Calculated properties

Compound & Space group & Functional & Result \\
\hline
N & P42/mnm & r2SCAN+rVV10 & 2p orbital population per N atom (occupied states) 3.0; normalized first moment of the occupied N 2p projected density of states about the VBM -1.55 eV \\
orthorhombic CuZnPdO4 & No. 74 & r2SCAN+U & 3d orbital population per Cu atom (occupied states) 9.2; normalized first moment of the occupied Cu 3d projected density of states about the VBM -3.34 eV; 3d orbital population per Zn atom (occupied states) 9.9; normalized first moment of the occupied Zn 3d projected density of states about the VBM -5.21 eV; 4d orbital population per Pd atom (occupied states) 7.9; normalized first moment of the occupied Pd 4d projected density of states about the VBM -4.08 eV \\
HfZr2CoRh2Al3 & Amm2 & DFT (r2SCAN) & 4d orbital population per Rh atom (occupied states) 8.3; E_F-referenced center of mass of the occupied Rh 4d partial DOS -3.14 eV; 3p orbital population per Al atom (occupied states) 2.3; E_F-referenced center of mass of the occupied Al 3p partial DOS -3.02 eV \\
cubic Na2PdH6 & No. 225 & DFT (r2SCAN) & 4d orbital population per Pd atom (occupied states) 9.0; normalized first moment of the occupied Pd 4d projected density of states about the VBM -2.61 eV; 1s orbital population per H atom (occupied states) 1.3; normalized first moment of the occupied H 1s projected density of states about the VBM -1.74 eV \\
tetragonal CoMn3N4 & No. 121 & DFT (r2SCAN) & 3d orbital population per Co atom (occupied states) 7.3; E_F-referenced center of mass of the occupied Co 3d partial DOS -3.10 eV; 3d orbital population per Mn atom (occupied states) 5.2; E_F-referenced center of mass of the occupied Mn 3d partial DOS -3.80 eV; 2p orbital population per N atom (occupied states) 4.3; E_F-referenced center of mass of the occupied N 2p partial DOS -5.07 eV \\
ScZrCo2Al & Imm2 & DFT (r2SCAN) & 3d orbital population per Sc atom (occupied states) 1.9; E_F-referenced center of mass of the occupied Sc 3d partial DOS -2.02 eV; 4d orbital population per Zr atom (occupied states) 3.1; E_F-referenced center of mass of the occupied Zr 4d partial DOS -2.23 eV; 3d orbital population per Co atom (occupied states) 7.9; E_F-referenced center of mass of the occupied Co 3d partial DOS -2.01 eV \\
SrMg4Sn3 & P4/mmm & DFT (r2SCAN) & 5s orbital population per Sn atom (occupied states) 1.6; E_F-referenced center of mass of the occupied Sn 5s partial DOS -7.92 eV; 5p orbital population per Sn atom (occupied states) 4.3; E_F-referenced center of mass of the occupied Sn 5p partial DOS -2.54 eV \\
monoclinic C11H14O8 & No. 4 & r2SCAN+rVV10 & 2p orbital population per C atom (occupied states) 2.5; normalized first moment of the occupied C 2p projected density of states about the VBM -4.98 eV; 1s orbital population per H atom (occupied states) 0.7; normalized first moment of the occupied H 1s projected density of states about the VBM -4.66 eV; 2p orbital population per O atom (occupied states) 4.4; normalized first moment of the occupied O 2p projected density of states about the VBM -3.64 eV \\
rhombohedral Tl2Zn3RuF12 & No. 166 & DFT (r2SCAN) & 6s orbital population per Tl atom (occupied states) 1.9; normalized first moment of the occupied Tl 6s projected density of states about the VBM -3.62 eV; 6p orbital population per Tl atom (occupied states) 0.3; normalized first moment of the occupied Tl 6p projected density of states about the VBM -4.00 eV; 3d orbital population per Zn atom (occupied states) 9.9; normalized first moment of the occupied Zn 3d projected density of states about the VBM -4.25 eV \\
monoclinic Pd4AgSb & No. 12 & DFT (r2SCAN) & 4d orbital population per Pd atom (occupied states) 9.4; E_F-referenced center of mass of the occupied Pd 4d partial DOS -2.64 eV; 4d orbital population per Ag atom (occupied states) 9.8; E_F-referenced center of mass of the occupied Ag 4d partial DOS -4.73 eV; 5s orbital population per Sb atom (occupied states) 1.6; E_F-referenced center of mass of the occupied Sb 5s partial DOS -10.15 eV \\
tetragonal Zn3BeSe4 & No. 121 & DFT (r2SCAN) & 3d orbital population per Zn atom (occupied states) 10; normalized first moment of the occupied Zn 3d projected density of states about the VBM -6.39 eV; 4p orbital population per Se atom (occupied states) 5.0; normalized first moment of the occupied Se 4p projected density of states about the VBM -2.55 eV \\
trigonal silver fulminate (AgCNO) & R-3 & DFT (r2SCAN) & 2p orbital population per N atom (occupied states) 2.7; normalized first moment of the occupied N 2p projected density of states about the VBM -6.10 eV \\
monoclinic C12H21NO & No. 4 & r2SCAN+rVV10 & 2p orbital population per C atom (occupied states) 2.9; normalized first moment of the occupied C 2p projected density of states about the VBM -4.83 eV; 1s orbital population per H atom (occupied states) 0.7; normalized first moment of the occupied H 1s projected density of states about the VBM -5.16 eV; 2p orbital population per O atom (occupied states) 4.8; normalized first moment of the occupied O 2p projected density of states about the VBM -3.62 eV \\
Li4OsH6 & R-3c & DFT (r2SCAN) & 5d orbital population per Os atom (occupied states) 7.6; normalized first moment of the occupied Os 5d projected density of states about the VBM -1.07 eV; 1s orbital population per H atom (occupied states) 1.3; normalized first moment of the occupied H 1s projected density of states about the VBM -3.36 eV \\
hexagonal Nb4SnB3 & No. 194 & DFT (r2SCAN) & 4d orbital population per Nb atom (occupied states) 4.1; E_F-referenced center of mass of the occupied Nb 4d partial DOS -2.94 eV; 5s orbital population per Sn atom (occupied states) 1.3; E_F-referenced center of mass of the occupied Sn 5s partial DOS -7.87 eV; 5p orbital population per Sn atom (occupied states) 2.6; E_F-referenced center of mass of the occupied Sn 5p partial DOS -3.44 eV \\
orthorhombic Sc8FeSn2 & No. 71 & DFT (r2SCAN) & 5p orbital population per Sn atom (occupied states) 3.5; E_F-referenced center of mass of the occupied Sn 5p partial DOS -2.79 eV \\
tetragonal WNiRh2 & No. 139 & DFT (r2SCAN) & 5d orbital population per W atom (occupied states) 4.8; E_F-referenced center of mass of the occupied W 5d partial DOS -3.35 eV; 3d orbital population per Ni atom (occupied states) 8.8; E_F-referenced center of mass of the occupied Ni 3d partial DOS -1.79 eV; 4d orbital population per Rh atom (occupied states) 8.2; E_F-referenced center of mass of the occupied Rh 4d partial DOS -3.25 eV \\
monoclinic Cs2YGaCl6 & No. 14 & r2SCAN+rVV10 & 3p orbital population per Cl atom (occupied states) 5.5; normalized first moment of the occupied Cl 3p projected density of states about the VBM -2.55 eV \\
rhombohedral K4CeAc3S8 & No. 166 & r2SCAN+rVV10 & 5f orbital population per Ac atom (occupied states) 0.4; normalized first moment of the occupied Ac 5f projected density of states about the VBM -2.81 eV; 3p orbital population per S atom (occupied states) 4.8; normalized first moment of the occupied S 3p projected density of states about the VBM -2.78 eV \\
tetragonal MgZrPd2Bi2 & No. 122 & DFT (r2SCAN) & 4d orbital population per Zr atom (occupied states) 2.9; E_F-referenced center of mass of the occupied Zr 4d partial DOS -2.72 eV; 4d orbital population per Pd atom (occupied states) 9.3; E_F-referenced center of mass of the occupied Pd 4d partial DOS -4.09 eV; 6s orbital population per Bi atom (occupied states) 1.7; E_F-referenced center of mass of the occupied Bi 6s partial DOS -11.76 eV \\
tetragonal Ca3Ta2O8 & No. 88 & DFT (r2SCAN) & 5d orbital population per Ta atom (occupied states) 2.4; normalized first moment of the occupied Ta 5d projected density of states about the VBM -3.11 eV; 2p orbital population per O atom (occupied states) 5.1; normalized first moment of the occupied O 2p projected density of states about the VBM -1.69 eV \\
rhombohedral Mg2AgAu4Al & No. 166 & DFT (r2SCAN) & 4d orbital population per Ag atom (occupied states) 9.9; E_F-referenced center of mass of the occupied Ag 4d partial DOS -4.87 eV; 5d orbital population per Au atom (occupied states) 9.8; E_F-referenced center of mass of the occupied Au 5d partial DOS -5.18 eV; 3p orbital population per Al atom (occupied states) 2.9; E_F-referenced center of mass of the occupied Al 3p partial DOS -4.20 eV \\
tetragonal LaAu5In & No. 129 & DFT (r2SCAN) & 5s orbital population per In atom (occupied states) 1.3; E_F-referenced center of mass of the occupied In 5s partial DOS -6.31 eV; 5p orbital population per In atom (occupied states) 2.4; E_F-referenced center of mass of the occupied In 5p partial DOS -4.01 eV \\
tetragonal Pd7AgSb2 & No. 139 & DFT (r2SCAN) & 5p orbital population per Sb atom (occupied states) 3.2; E_F-referenced center of mass of the occupied Sb 5p partial DOS -4.33 eV \\
triclinic Zn2Cr5(PO4)6 & No. 2 & r2SCAN+U & 2p orbital population per O atom (occupied states) 5.1; normalized first moment of the occupied O 2p projected density of states about the VBM -5.86 eV \\
orthorhombic Ag4SbS4 & No. 63 & DFT (r2SCAN) & 4d orbital population per Ag atom (occupied states) 9.8; E_F-referenced center of mass of the occupied Ag 4d partial DOS -3.73 eV; 5s orbital population per Sb atom (occupied states) 1.7; E_F-referenced center of mass of the occupied Sb 5s partial DOS -9.70 eV; 5p orbital population per Sb atom (occupied states) 2.4; 3p orbital population per S atom (occupied states) 4.8 \\
Ti4RhC2Se & P-6m2 & DFT (r2SCAN) & 3d orbital population per Ti atom (occupied states) 2.8; E_F-referenced center of mass of the occupied Ti 3d partial DOS -2.84 eV; 4d orbital population per Rh atom (occupied states) 8.4; E_F-referenced center of mass of the occupied Rh 4d partial DOS -2.69 eV; 2p orbital population per C atom (occupied states) 3.4; E_F-referenced center of mass of the occupied C 2p partial DOS -3.64 eV \\
Ba4SrGa5Sn & P-6m2 & DFT (r2SCAN) & 5s orbital population per Sn atom (occupied states) 1.7; E_F-referenced center of mass of the occupied Sn 5s partial DOS -6.47 eV; 5p orbital population per Sn atom (occupied states) 4.3; E_F-referenced center of mass of the occupied Sn 5p partial DOS -1.07 eV \\
Bi8Se9 & R-3m & r2SCAN+rVV10 & 6s orbital population per Bi atom (occupied states) 1.9; E_F-referenced center of mass of the occupied Bi 6s partial DOS -11.10 eV; 6p orbital population per Bi atom (occupied states) 2.5; 4p orbital population per Se atom (occupied states) 4.5; E_F-referenced center of mass of the occupied Se 4p partial DOS -3.29 eV \\
KAgPuBr6 & P-31c & r2SCAN+U & 3p orbital population per K atom (occupied states) 6.0; normalized first moment of the occupied K 3p projected density of states about the VBM -12.65 eV; 4d orbital population per Ag atom (occupied states) 9.9; normalized first moment of the occupied Ag 4d projected density of states about the VBM -1.87 eV; 6d orbital population per Pu atom (occupied states) 2.2; 5f orbital population per Pu atom (occupied states) 4.9 \\
tetragonal Ca2TiPt3Si4 & No. 115 & DFT (r2SCAN) & 3d orbital population per Ti atom (occupied states) 2.9; E_F-referenced center of mass of the occupied Ti 3d partial DOS -1.62 eV; 5d orbital population per Pt atom (occupied states) 9.0; E_F-referenced center of mass of the occupied Pt 5d partial DOS -4.29 eV; 3p orbital population per Si atom (occupied states) 3.1; E_F-referenced center of mass of the occupied Si 3p partial DOS -3.46 eV \\
orthorhombic Sc2HfFe & No. 63 & DFT (r2SCAN) & 3d orbital population per Sc atom (occupied states) 1.9; E_F-referenced center of mass of the occupied Sc 3d partial DOS -1.36 eV; 5d orbital population per Hf atom (occupied states) 3.2; E_F-referenced center of mass of the occupied Hf 5d partial DOS -1.49 eV; 3d orbital population per Fe atom (occupied states) 6.9; E_F-referenced center of mass of the occupied Fe 3d partial DOS -2.00 eV \\